| Formula | Space group | Case | Theory | Resistivity from phonons at 300 K (in the basal plane) [μΩ cm] | Resistivity from phonons at 300 K (along c) [μΩ cm] | Electron-phonon coupling constant λ | Electrons' mean free path at 300 K [nm] |
|---|---|---|---|---|---|---|---|
| WPd4 | I4/m | - | r2SCAN meta-GGA | 29.17 | 22.25 | 0.343 | 5.332 |
| IrCu2Zn | I4/mmm | - | r2SCAN meta-GGA | 10.63 | 12.13 | 0.220 | 10.26 |
| TaWMo2N4 | P-3m1 | at 3 GPa | r2SCAN meta-GGA | 12.17 | 64.21 | 0.709 | 5.513 |
| Hf2AlN | P63/mmc | on the lattice of Ti2AlN | r2SCAN meta-GGA | 12.86 | 17.94 | 0.289 | 10.21 |